Computed values

| Formula | Space group | Case | Functional | Remark | Result |
|---|---|---|---|---|---|
| YAlO3 | P3m1 | -3% biaxial strain in the (0001) plane, other dimensions held | r²SCAN | - | avg. NN distance r_NN 1.934 Å; minimum distance from Al to its nearest neighbors 1.763 Å; d_max from Al to its first coordination shell 1.867 Å |
| Te | P3121 | +4.5% shear strain between [0001] and [1-100] | HSE06 | - | avg. NN distance r_NN 2.792 Å; minimum distance from Te to its nearest neighbors 2.792 Å; d_max from Te to its first coordination shell 2.796 Å |
| GaMn₃N | P4̄m2, No. 115 | in the unit cell of Mn₃AgN | PBEsol | - | avg. NN distance r_NN 2.075 Å; mean bond length between the Ga site and its 12 nearest neighbours 2.734 Å |
| Sn₂Pb₃SeTe₄ | I4mm, No. 107 | -1.2% [100] uniaxial strain | r²SCAN | doubtful: the cell may not be fully relaxed | avg. NN distance r_NN 3.053 Å; minimum distance from Sn to its nearest neighbors 2.841 Å; d_max from Sn to its first coordination shell 3.417 Å |
| Rb2HfIBr5 | I4mm | +0.75% shear strain between [110] and [001] | r²SCAN | - | avg. NN distance r_NN 2.910 Å; minimum distance from I to its nearest neighbors 2.873 Å; d_max from I to its first coordination shell 2.873 Å |
| Ga4BP5 | I-4 | on the lattice of Ga4BAs5 | r²SCAN | - | avg. NN distance r_NN 2.261 Å; mean first-shell distance at the P site 2.261 Å |
| GaCdSc | P6̄m2, No. 187 | in the unit cell of ScAgGa | r²SCAN | - | avg. NN distance r_NN 2.735 Å; mean bond length between the Cd site and its 3 nearest neighbours 2.586 Å |
| ordered Ga₀.₅Al₀.₅As | I4̄2d, No. 122 | in the unit cell of GaAlP₂ | r²SCAN | - | avg. NN distance r_NN 2.367 Å; mean bond length between the As site and its 4 nearest neighbours 2.367 Å |